Simulation summary

Within HSE, SrPt4As6 (strontium platinum arsenide) (R-3, #148) is found to have an energy of formation of -0.80 eV per atom.